Simulation summary

formula  system  theory  remark  E_seg relative to a substitutional site in bulk RuAl (negative if bound) [eV]
Si substituting for Al at the Σ3 (112)[11̄0] symmetric tilt grain boundary in RuAl with the CsCl structure  on an Al site at a distance of 1.4 Å from the grain boundary plane, 1 solute atom per 0.87 nm² of boundary  DFT (r2SCAN)  not checked against measurements; the host has moments that may be an artifact  0.14